Computed values

We ran DD-PBE0 on HSE06 geometries on an interstitial Zn atom (Zn$_{\mathrm{i}}$) in diamond-cubic Ge [Fd$\bar{3}$m, #227] (at the measured lattice, charge +1, spin 1/2, about Td symmetry, nucleus: Ge with 4 Ge at 2.44 to 2.45 Å, 8.5 Å from the atom with the most spin, mean of 12 alike) (remark: probably depends on the cell's size) and found that its integrated spin magnetization in the atom's Voronoi volume is 0.004 electrons.
We ran r2SCAN+rVV10//rev-vdW-DF2 on Al(hfac)(CH$_{3}$)$_{2}$* → Al(CH$_{3}$)$_{2}$* + hfac* on the (211) surface of rhodium (hfac: hexafluoroacetylacetonate) (remark: this method puts whole depositions too far uphill; the slab's lower magnetic state isn't used) and found that its reaction energy with each species adsorbed separately is 0.14 eV.
We ran BEEF-vdW on rev-vdW-DF2 geometries on an ordered monolayer of the sulfonic acid C6H6O3S (R-SO3H → RSO3* + ½ H2, R = phenyl) on pristine Ni(111) (grafting density 4.81 molecules/nm², 2 per simulation cell) (remark: not checked against measurements) and found that its reaction energy per molecule relative to the uncoated surface and gas-phase molecules (negative = favorable) is -0.78 eV and its work function of the bare surface is 5.28 eV.
When the reaction In-O + HBr → In-Br + H-O of one molecule with one In-O bond in glassy In$_{2}$O$_{3}$ (at one 2.24 Å bond picked for a low transition state, with the attacked In bonded to 5 O, and the leaving O to 4 In at angles of 97°, 101° and 135° to the bond, in the product) is calculated with r2SCAN+rVV10 (remark: a learned potential made the glass; other bonds change too; the molecule falls apart with no barrier), the net Bader charge of the indium atom under attack is 1.89 e, the net atomic charge of the leaving O from Bader analysis is -1.28 e, the partial charge (Bader) on the molecule's Br is -0.63 e and the q$_{Bader}$(transferred H) is 0.58 e.
When the aqueous cleavage of the Si-H bond of SiH(GeH3)2-H (a cluster model of SiGe) by NH2O⁻ (3 further explicit waters, etchant at 1 mol/L, associative path) is calculated with ωB97M-V/SMD//B3LYP-D4 (remark: this method missed its lab check; the change with temperature is unreliable), the ΔG‡(80 °C, largest rise from reactants or any earlier minimum) is 85.0 kJ mol⁻¹ and the lg(k/s⁻¹) per bond from Eyring theory at 80 °C and c(etchant) = 1 mol/L is 0.3.
We ran DD-RSH-CAM on an interstitial Co atom (Co$_{\mathrm{i}}$) in ordered Ga$_{0.25}$Al$_{0.75}$P [P$\bar{4}$3m, #215] (alloy with an ordered atomic arrangement) (remark: a lower state may be missing; a further charge may be stable; this method missed its lab check) and found that its upper limit of the stable charge-state range is 2 e and its lowest charge state that is stable is 0.00 e.
When the Al–S complex (Al$_{\mathrm{Si}}$–S$_{\mathrm{O}}$) in alpha-quartz SiO$_{2}$ (charge 0, spin 1/2, about C1 symmetry, nucleus: O with 2 Si at 1.59 to 1.62 Å, 3.02 Å from the atom with the most spin) is calculated with HSE06, the oxygen-17 hyperfine interaction tensor eigenvalue closest to zero is 1.93 MHz, the ¹⁷O A-tensor eigenvalue of intermediate magnitude is 1.99 MHz, the oxygen-17 hyperfine interaction tensor eigenvalue farthest from zero is -12.3 MHz and the core-polarization contribution to the ¹⁷O isotropic hyperfine coupling constant is 3.75 MHz.
We ran HSE06 ΔSCF on r2SCAN+rVV10 geometries on an N atom (in C4H12HfN2; bonded to 2 C and Hf, and to Hf of the surface) of the adsorbed product of the step O-H* + O-Hf(NMe2)3* → (O)2Hf(NMe2)2* + HNMe2 (earlier: Hf(NMe2)4 binds at O-H and loses NMe2 as HNMe2) on hydroxylated (001) face of monoclinic-phase HfO$_{2}$ bearing 7.6 bridging OH groups per square nanometer (θ = 0.95 nm⁻²) (remark: not checked against measurements; the product may have lower forms) and found that its N 1s CLS vs. the N site with one Hf and 2 C as bonded neighbours in gas-phase TDMAHf is 0.14 eV.
When Cu at the Σ3 symmetric tilt GB (coherent twin, plane (112), axis [1$\bar{1}$0]) in bcc W (occupying W lattice sites, 8.13 solutes per nm²) is calculated with r2SCAN + Landauer transport (remark: this method missed its lab check on pure metals' clean boundaries; the functionals differ widely on the added resistance; may not be converged), the excess specific resistance relative to the clean boundary is 0.23 fΩ m², the RA is 1.23 fΩ m², the mean electron reflectivity is 50.7 % and the ballistic Landauer conductance per unit area is 0.4136 ×10¹⁵ S/m².
When a Zn atom (bonded to 4 O; to 5 O without the defect; 2.85 Å from the defect) at an O vacancy (charge +2; the missing O was bonded to 4 Zn; nearest metals Zn at 2.0 Å, Zn at 2.2 Å, Zn at 2.6 Å, Zn at 2.9 Å and Zn at 3.3 Å) in non-crystalline Ga-Zn oxide of metal composition Ga:Zn = 1:5 is calculated with LAK on r2SCAN geometries (remark: such values missed their lab check; a learned potential made the glass), the ⁶⁷Zn NQCC (C_Q) is 12.3 MHz.
We ran HSE06 ΔSCF on r2SCAN geometries on a hydroxyl's O at interstitial H (charge +1) in amorphous In-Ga-Zn oxide (In:Ga:Zn = 2:2:1) (remark: a learned potential made the glass; some sites include a lasting rearrangement of the glass) and found that its O 1s XPS BE shift variability between sites (1 SD, n = 33) is 0.41 eV.
When H interstitial near the interface between Al$_{2}$O$_{3}$ and As-terminated GaAs(001) (Al$_{2}$O$_{3}$/GaAs(001) interface 2, lower As-terminated GaAs face, 1.0 Å away on the GaAs side, coordinated by 1 As (q = +1) or 1 As (q = -1)) is calculated with HSE06 (remark: one site in one model; one charge is only metastable; this method missed its lab check; includes rebonding), the trap energy E$_{T}$ − E$_{v}$ in GaAs band-edge reference, vertical transition 0 → +1 is 0.53 eV, the relaxation energy after the vertical transition from charge 0 to +1 is 0.92 eV and the configuration-coordinate difference ΔQ between the +1 and 0 charge states is 9.6 amu^½ Å.
When a Zn atom (bonded to 5 O; 2.54 Å from the defect) at interstitial H (charge +1; as a hydroxyl; nearest metals Zn at 2.5 Å, Ga at 2.5 Å, Ga at 2.6 Å, Zn at 2.6 Å and Ga at 2.7 Å) in a-In–Ga–Zn–O with cation ratio In:Ga:Zn = 1:4:1 is calculated with r2SCAN (remark: not checked against measurements; a learned potential made the glass; without the cell's charged background, about 0.2 eV higher per unit of positive charge; with the core hole its sign may differ), the Zn 1s binding energy shift in the initial-state approximation, relative to the Zn mean in the pristine film is -0.10 eV and the initial-state zinc 1s core-electron binding energy minus that of the same atom without the defect is 0.32 eV.
We ran r2SCAN+rVV10//rev-vdW-DF2 on the reaction H2* + Cl* → HCl* + H* on Al-terminated RuAl(100) precovered with 5.6 Cl per nm² (supercell area of 1.07 nm²) (remark: the same calculation in rev-vdW-DF2 missed its lab check on clean surfaces' barriers; the search may have missed a lower arrangement of the layer; it binds differently on the clean surface; the clean surface's value is doubtful) and found that its ΔΔE_TS (covered − clean, each vs. gas phase) is 0.00 eV.
When Ga vacancy (V_Ga) near the heterojunction of pseudomorphic Al$_{0.25}$Ga$_{0.75}$N with GaN(0001) (interface 2: N-polar GaN(000$\bar{1}$) in contact with Al$_{0.25}$Ga$_{0.75}$N, site 1.0 Å into Al$_{0.25}$Ga$_{0.75}$N with 4 N neighbours) is calculated with HSE06 (remark: one site in one model; the defect moves or rebonds away from this site), the integrated spin density in charge state +2 is 1 μB, the d(N–N), shortest across the vacancy in the +2 charge state is 1.43 Å and the Hirshfeld spin on the main spin-bearing atom, N, q = +2 is 0.59 μB.
We ran HSE06 on r2SCAN geometries on a Zn atom (bonded to 4 O at 2.03 to 2.14 Å) in amorphous In-Ga-Zn oxide (In:Ga:Zn = 2:1:3) (defect-free, quenched sample 4) (remark: such values missed their lab check; a learned potential made the glass) and found that its ⁶⁷Zn NQCC (C_Q) is 22.7 MHz.